DFT results

When Tl₂TeO₆ (P321, #150) is calculated with r2SCAN, the enthalpy of formation is -0.96 eV per atom.

We ran r2SCAN on BeKH₃ (P6₃/mmc, #194) (temperature: 300) and found that its r2SCAN-BTE phonon thermal conductivity at 300 K, maximised over all directions is 16.16 W/m-K, its mean κ_lat at 300 K with no phonon–isotope scattering (r2SCAN phonon BTE) is 9.89 W/m-K, its four-phonon contribution to the total scattering rate of heat-carrying phonons at 300 K (BTE, r2SCAN) is 18.0 %, its phonon mean-free-path at a normalised accumulated thermal conductivity of 0.5 at 300 K (Peierls–Boltzmann equation, r²SCAN) is 21.2 nm, its BTE-calculated LTC along the a axis at 300 K using r2SCAN is 6.60 W/m-K and its b-axis lattice thermal conductivity at 300 K from the Boltzmann transport equation with r2SCAN is 6.60 W/m-K.

We ran r2SCAN+U on V₂CaO₆ (P2/c, #13) and found that its magnetic moment per atom is 0.00 μB per atom.

We ran G0W0@r2SCAN (with r2SCAN's spin-orbit coupling added) on CdNa₄P₂ (Pmn2₁, #31) and found that its theoretical direct bandgap Eg,dir (G0W0 with SOC) is 0.92 eV and its theoretical direct QP gap minus fundamental QP gap (G_0W_0, SOC included) is 0.00 eV.

We ran r2SCAN on YRe2Si2 (I4/mmm) and found that its B0 is 175 GPa.

We ran r2SCAN on Ti₃O₂N₂ (Pmmm, #47) and found that its magnetic moment per atom is 0.00 μB per atom.

When KSbS₂ (C2/c, #15) (wavelength: 355, thickness: 2000, diameter: 80, bias: 5, gap: HSE06, bands: semilocal) is calculated with a photodiode's simulation (drift-diffusion, with HSE06's gap and AMSET on r2SCAN's bands), the photodiode f_3dB is 1.33 GHz, the quantum efficiency at a wavelength of 355 nm is 100 %, the bandwidth-efficiency product is 1.33 GHz and the saturation photocurrent density is 120.4 A/cm².

We ran the Bethe-Salpeter equation for an X-ray absorption spectrum (on r2SCAN's bands) on RuOCl₄ (I4, #79) and found that its X-ray absorption cross section at the first maximum of the oxygen K edge from the Bethe–Salpeter equation is 6.09 Mb.

When Bi₄In₃Ni₇Zr₆La (R3, #146) is calculated with r2SCAN, the B0 is 112 GPa.

We ran HSE06 on wurtzite MnS and found that its theoretical energy gap is 3.88 eV.

We ran r2SCAN with independent particles and HSE06's gap, where absorption reaches 1 per μm on ReW₅TaS₂₂ (P1, #1) (remark: by direct transitions alone, 0.47 eV above the indirect gap) and found that its photon energy at which the absorption coefficient reaches 1 μm⁻¹ is 2.40 eV.

We ran r2SCAN+rVV10 on NaLiCa4Sb2O2 (I4/mmm) and found that its enthalpy of formation is -1.91 eV per atom.